First-principles data

H/Si(001)-(2×1) (fully covered apart from the reacting sites), band of the wag of SiH2 bonded to two Si (mixed with the bend of SiH bonded to Cl and two Si; one mode per cell) at the reacting site before the step Cl* + H* → HCl(g) (with one atom from each of two neighbouring top atoms that aren't dimerised (SiH-Cl and SiH-H); each site atom also has an outer H), cell area 2.4 nm²; r2SCAN+rVV10 (remark: not checked against measurements; this method's intensities are noisy on Si and Ge, and weak ones by twofold or more); infrared intensity (per cell, field normal to the surface) 0.1 km/mol
amorphous SiO2 with 4.1 OH per nm², band of the rock of CH2 bonded to C and Si (the higher in wavenumber of 2 such; one mode per cell) at the reacting site after the step O-H* + Si(nPr)(OMe)3 → O-Si(nPr)(OMe)2* + MeOH, 1.5 nm² cell; GGA-PBEsol (remark: not checked against measurements; one small patch, and a learned potential made the glass; the product may have lower forms; rough, from few k-points); infrared intensity (per cell, summed over both in-plane directions) 13 km/mol
(0001) surface of β-Si3N4 bearing 6.0 NH2 and 6.0 NH per square nanometer, band of the rock of NH2 bonded to Si (the lower in wavenumber of 2 such; 2 modes per cell) at the reacting site after the step N-H* + MoCl5 → N-MoCl4* + HCl, cell area 1.5 nm²; GGA-PBEsol (remark: not checked against measurements; the product may have lower forms; less sure, as it couples to atoms that were held); infrared intensity (per cell, field normal to the surface) 0.5 km/mol